Calculated properties

Compound  Symmetry  Case  Method  Remark  Result
trigonal Zr₅Pb₂B₈  P3m1  -  r2SCAN  -  V/N 13.2 A^3/atom
Zr7Co4As8  F-43m  interstitial He  r2SCAN  -  interstitial helium binding energy -0.29 eV; relaxation volume of one He interstitial 2.3 Å³; Δμ_tot of the cell upon incorporation of a single He atom 0.00 Bohr magnetons
rhombohedral Sc₅Nb₆N₁₂  R3̄m  -  r2SCAN  -  E_form -1.70 eV per atom
tetragonal Cd₁₄SnTe₁₆(110)  I4̄2m  -  r²SCAN+rVV10  -  ionisation energy 5.13 eV
hexagonal PtIn(112̄0)  P6₃/mmc  -  the study of adsorption in HSE06 (starting from r²SCAN's structures)  -  DFT-HSE06 adsorption energy of atomic hydrogen -0.54 eV; DFT-HSE06 adsorption energy of atomic sulfur -0.56 eV; ΔΔE_ads(H − S) from HSE06 hybrid DFT 0.02 eV
orthorhombic SrPb₂Bi₂  Cmcm  -  r²SCAN+rVV10  -  crystallographic density D_x 9.40 g cm⁻³; signed distance to the hull of all other phases (positive above) 25 meV per atom; E_coh per atom 3.06 eV per atom; DOS at E_F 0.36 per eV per atom
orthorhombic LiZn₂F₅  Cmcm  -  r2SCAN  -  bulk modulus B_0 72 GPa
tetragonal Zr₃Te₂  I4/mmm  -  rev-vdW-DF2  -  crystallographic density D_x 6.99 g cm⁻³; signed distance to the hull of all other phases (positive above) 53 meV per atom; DOS at E_F 0.56 per eV per atom
cubic Ag₃Ga₂(AsO₄)₃  Ia3̄d  -  r2SCAN  -  E_form -1.25 eV per atom
tetragonal CdAl₂SiSb₄  I4̄2m  -  r²SCAN+rVV10  -  ε_static (point-charge screening) 13.3
trigonal TaTeS  P3̄m1  -  optB86b-vdW  -  E_form -0.69 eV per atom
ScGe2VSe6  Fdd2  -  r²SCAN+rVV10  -  maximum on-site magnetic moment 1.69 Bohr magnetons; spontaneous magnetization 0.00 T; abs((N_↑ − N_↓)/(N_↑ + N_↓)) at E_F 0.00 %; FM stabilisation energy against the most favourable competing order -36 meV per magnetic atom
monoclinic Sr₂Mg₃Se₅  C2/m  -  a fit to the RPA's screening (on r²SCAN's bands)  -  range-separation parameter μ 1.22 Å⁻¹
orthorhombic Mn₃Fe₉Si₄(031)  Amm2  -  r2SCAN  -  surface energy σ 1.93 J/m^2
monoclinic HfTi₄N₅  C2/m  -  r2SCAN  -  E_form -1.92 eV per atom
triclinic CsK₄NaIn₂NHS₅  P1  -  HSE06  -  theoretical VBM–CBM gap 3.11 eV
TlBa2NbO6  Fm-3m  -  HSE06  -  theoretical VBM–CBM gap 3.82 eV
Sr8SiBi2Te3  C2  -  r²SCAN+rVV10  -  V/N 35.1 A^3/atom
monoclinic Ba₆Si₂O  P2₁/c  -  r2SCAN  -  V/N 37.7 A^3/atom
monoclinic La₄Gd₂O₉  C2/m  -  HSE06  -  V/N 16.1 A^3/atom
monoclinic Ti₃SnO₈  P2  -  G0W0 with the Bethe-Salpeter equation (from r²SCAN)  estimated for the indirect exciton, with the direct one at 3.94 eV  theoretical optical band gap (G0W0-BSE) 3.73 eV
ZnMnF4  P21/c  -  r²SCAN+U  -  magnetic moment per atom 0.00 μB/atom
cubic CaMgNi₄(331)  F4̄3m  -  r2SCAN  -  surface energy σ 1.54 J/m^2
tetragonal HgIn₂GeN₄  I4̄2m  -  r2SCAN  -  theoretical VBM–CBM gap 0.00 eV
monoclinic Be₂HfZrTe₂  P2₁/m  -  r²SCAN+rVV10  -  bulk modulus B_0 52 GPa
monoclinic Sr₂SiS₄  P2₁/m  -  r²SCAN+rVV10  -  shear modulus μ 21 GPa; E 54 GPa
orthorhombic Ca₂Sc₂O₅  Cmcm  -  r2SCAN  -  V/N 12.4 A^3/atom
rhombohedral NiBO₃  R3̄  -  r²SCAN+U  -  crystallographic density D_x 4.67 g cm⁻³; signed distance to the hull of all other phases (positive above) 75 meV per atom
cubic Na₃PbNb₄O₁₂(211)  Im3̄  -  r2SCAN  -  surface energy σ 1.19 J/m^2
CaCu2O4  Ccce  -  r2SCAN  -  magnetic moment per atom 0.00 μB/atom
orthorhombic RaCoAl₄(001)  Pmma  no spin  r2SCAN  -  work function 1.69 eV
monoclinic Ir₂AsP₃  P2₁  -  r²SCAN+rVV10  -  crystallographic density D_x 9.70 g cm⁻³; E_coh per atom 5.57 eV per atom